MACE-MPA-0 (machine-learned potential) run on trigonal ordered Mg₀.₅Zn₀.₅O in P3m1 finished: total-energy difference E − E_Amm2 = -33.95 meV atom⁻¹
MACE-MPA-0 (machine-learned potential) run on tetragonal KLaO₆Ti₂ in P4/mmm, initial space group Cm finished: total-energy difference E − E_Amm2 = 0.00 meV atom⁻¹
r2SCAN+rVV10 run on rhombohedral O₃SrZr in R3m (remark: doubtful: it includes the strain energy of another functional's geometry) finished: total-energy difference E − E_Amm2 = -0.07 meV atom⁻¹
LDA run on Ba2BiTaO6 in Amm2, started as Cm (remark: doubtful: it includes the strain energy of another functional's geometry) finished: total-energy difference E − E_Amm2 = 0.02 meV atom⁻¹
PBEsol run on tetragonal ordered PbZr₀.₅Ti₀.₅O₃ in P4mm (remark: doubtful: it includes the strain energy of another functional's geometry) finished: total-energy difference E − E_Amm2 = -10.31 meV atom⁻¹
PET-OMAD-S (machine-learned potential) run on cubic AuGa₃ in Fm3̄m finished: total-energy difference E − E_Amm2 = 12.44 meV atom⁻¹
PBE+U run on cubic Ba₂O₆SnTi in Fm3̄m finished: total-energy difference E − E_Amm2 = -4.80 meV atom⁻¹
PBE run on cubic Hf₂KLaO₆ in Fm3̄m finished: total-energy difference E − E_Amm2 = 93.54 meV atom⁻¹